First-principles data

* double perovskite Cs2NaSbCl6 (Fm-3m): Hartree-Fock theoretical largest spacing between adjacent energy levels near the Fermi level 9.719 eV, theoretical occupied-unoccupied gap 9.719 eV
* Pb5Cd2Se2Te5 (Cm, no. 8), tellurium-site antimony (site 4 of 5), on 1 of 15 sublattice sites: DFT (r2SCAN) unit-cell edge length a 7.709 angstrom, lattice parameter b 4.448 angstrom, c-axis lattice parameter 25.56 angstrom, ⟨d⟩ from the doped site to its 6 NNs 3.084 angstrom, change in average atomic volume -0.401 %
* ZrTiCoGe (Pmc21): PET-OMat-S (machine-learned potential) ΔHf -0.54 eV per atom
* BaMn2Ge2 (I4/mmm, no. 139), (100)-oriented surface, slab thickness = 6.0 Å: DFT (PBEsol) total magnetic moment per atom 0.86 μ_B/atom
* Hf4AuC2S (P-6m2, no. 187), carbon-site boron, on 1 of 8 sublattice sites: r2SCAN+SOC (remark: doubtful: it includes the strain energy of another functional's geometry) energy of substitution 0.79 eV
* ZrAuZn2 (F-43m), Al substituting for Zn (next to 4 Au and 4 Zn), 1 in 16: hybrid DFT (HSE06) electronic density of states near the Fermi level (within about 0.4 eV) 0.299 states/eV per atom
* CuAsSe2 (Pnma, no. 62), copper-site manganese, 25% Mn-doped: DFT (LDA) (remark: doubtful: the moment doesn't fit the electron count, so bands are partly filled on this k-mesh) total magnetization of the cell 4.162 Bohr magnetons, maximum local spin moment 3.568 Bohr magnetons
* TaTi5C4Si2 (P-3m1, no. 164), neutral silicon-site vacancy, 48-atom supercell: optB88-vdW electronic density of states near the Fermi level (within about 0.4 eV) 0.390 states/eV per atom
* CaPtGeSi2 (I4mm, no. 107), (100)-oriented surface, slab thickness = 10.7 Å: DFT (r2SCAN) average nearest-neighbor distance ⟨dNN⟩ 2.541 angstrom, separation of the film's two opposite outermost atomic planes 8.720 angstrom, minimum interatomic distance 2.300 angstrom
* Co4Cu (R-3m, no. 166), (10-11)-oriented surface, slab thickness = 8.5 Å: DFT (LDA) (remark: doubtful: it includes the strain energy of another functional's geometry) surface energy σ 3.33 J/m2
* Fe2PtNi (I4/mmm, no. 139), (100)-oriented surface, slab thickness = 7.3 Å: DFT (r2SCAN) electronic density of states near the Fermi level (within about 0.2 eV) 0.820 states/eV per atom, spin polarisation near the Fermi level -71.19 %, maximum local spin moment 3.335 Bohr magnetons
* Ti2Si (I4/mcm): HSE12 electronic density of states near the Fermi level (within about 0.4 eV) 0.309 states/eV per atom